DFT results

When RhPtSbO$_{6}$ in P$\bar{3}$1c, trigonal is calculated with DFT-r2SCAN, the electron mass (in the ab plane) is 1.4 m_e and the electron mass (along c) is 1.1 m_e.